Computed values

Task: estimate the MS2 result for a neutral vacancy on the Ti sublattice (next to 6 N) in C1 N4 Ti5 (space group C2/m) (cell size N_atoms = 30).
Answer: density of states within about 0.4 eV of the Fermi energy 0.294 states/eV per atom

Task: estimate the r²SCAN result for a neutral N vacancy in TaMoN2 (space group P63/mmc) (32-atom cell).
Answer: density of states within about 0.4 eV of the Fermi energy 0.283 states/eV per atom